Computed values

compound, functional, remark, result
PrHg (111) (Pm3̄m) covered by Sm (0001) (P6₃/mmc), r²SCAN+rVV10, -, work of separation 1.93 J/m²; shortest distance across 2.98 Å; contact potential -0.28 eV
Ag₂BaGeS₄ (001) (I4̄2m) covered by Ba₂ZrO₄ (001) (I4/mmm), r²SCAN+rVV10, -, work of separation 0.47 J/m²; shortest distance across 2.18 Å; interface dipole -1.68 eV
In (101)/SrHfO₃ (001) (orthorhombic perovskite type), r²SCAN+rVV10, this method failed a lab check: a work of adhesion's change between two substrates, work of separation 0.79 J/m²; work of adhesion (at most twice the metal's surface energy) 0.79 J/m²; contact angle 59 degrees
W (100) (Im3̄m) covered by BiOCl (001) (P4/nmm), r²SCAN+rVV10, carriers leaked into the film; this method missed its lab check, electronic permittivity of the film along the normal 4.84
Pd(111) on HfSiO4(101) (zircon structure), r²SCAN+rVV10 with HSE06 band edges, -, electron barrier 4.56 eV
ThOSe (001) (P4/nmm) covered by HgCdTe₂ (001) (P4̄m2) [zincblende (100)], r²SCAN+rVV10, -, work of separation 0.25 J/m²; shortest distance across 3.42 Å; interface dipole -0.03 eV
Ag (111)/Ga₂O₃ (0001) (corundum structure), r²SCAN+rVV10, -, spacing 2.20 Å
Ir (100) (Fm3̄m) covered by ScAlN₂ (010) (Pmc2₁), r²SCAN+rVV10, an idealized interface; this method failed its lab check, inverse interface capacitance with relaxed ions -0.6 m²/F; added equivalent oxide thickness with relaxed ions -0.2 Å
W (110)/ZrO₂ (001) (baddeleyite structure), r²SCAN+rVV10, this method failed a lab check: a work of adhesion's change between two substrates, work of separation 2.28 J/m²; work of adhesion (at most twice the metal's surface energy) 2.28 J/m²; contact angle 115 degrees
Na (110)/Pd₂Si (101̄1) (Fe2P type), r²SCAN+rVV10, -, work of separation 1.53 J/m²; work of adhesion (at most twice the metal's surface energy) 0.53 J/m²; contact angle 0 degrees; spacing 1.64 Å
Si₂N₂O (110) (Cmc2₁) covered by ZrGe (010) (Pnma), r²SCAN+rVV10, -, shortest distance across 2.09 Å; interface dipole -1.30 eV
W₃Mo gate on amorphous HfO₂, r²SCAN with HSE06 band edges, a learned potential made the glass; doubtful, hole barrier 4.046 eV
Ia-3 In2O3(100) on P21/c La2SiO5(100), r²SCAN+rVV10 with HSE06 band edges, -, valence offset (film less substrate) 0.06 eV; conduction offset (film less substrate) -3.58 eV
"InₓGa₁₋ₓAs (x = 0.625)/InₓAl₁₋ₓAs (x = 0.5625) heterojunction, coherently strained to (001)-oriented InP", HSE06 + spin-orbit coupling, -, electron barrier from the first layer into the second 0.512 eV; hole barrier from the first layer into the second 0.246 eV; calculated first layer's gap 0.536 eV; calculated second layer's gap 1.293 eV
Pbam Ti9Se2(010) on P42/mnm IrO2(100), r²SCAN+rVV10, -, work of separation 5.20 J/m²; shortest distance across 1.85 Å; contact potential -2.16 eV
amorphous SiO2/largely crystalline HfO2 with an oxide layer of 50% Dy and 50% Ge, r²SCAN, a learned potential made the glass, threshold shift -0.188 V; added thickness 2.625 Å; energy per cation from its crystalline oxide 0.099 eV
Ir₃Si (001) (I4/mcm) covered by Nb₅Si₃ (100) (I4/mcm), r²SCAN+rVV10, -, work of separation 5.76 J/m²; shortest distance across 2.37 Å; contact potential -0.78 eV
HgF₂ (111) (Fm3̄m) covered by NiSi₂ (111) (Fm3̄m), r²SCAN+rVV10 with HSE06 band edges, this method failed a lab check: a barrier's change between two metals on one substrate, electron barrier -0.37 eV; hole barrier 2.86 eV
Fm-3m ZrO2(111) on Immm Na2PtO2(001), r²SCAN+rVV10, -, work of separation 0.92 J/m²; shortest distance across 2.19 Å; interface dipole 2.37 eV
TaB/AlN (101̄0) Schottky junction, r²SCAN, -, interface energy 2.99 J/m²
InGaSb₂ (100) (P4̄m2) [zincblende (110)] on AgI (110) (F4̄3m), r²SCAN+rVV10 with HSE06 band edges, not checked against measurements, valence offset (film less substrate) 1.18 eV; conduction offset (film less substrate) -0.98 eV
P21 HfZrO4(102) on Fm-3m Au(111), r²SCAN+rVV10, this method missed its lab check, static permittivity of the film's bulk crystal along the normal 21.1; electronic permittivity of the film's bulk crystal along the normal 4.88
Ge₂Sb₂Te₅ (0001) (P3̄m1) on CdS (0001)A (P6₃mc), r²SCAN+rVV10 with HSE06 band edges, -, valence offset (film less substrate) 0.97 eV; conduction offset (film less substrate) -0.89 eV
4H-SiC with an amorphous Si₀.₉Al₀.₁O₁.₉₅ overlayer, r²SCAN with hybrid band edges, a learned potential made the glass; this method failed a lab check: barrier for electrons, electron barrier 2.82 eV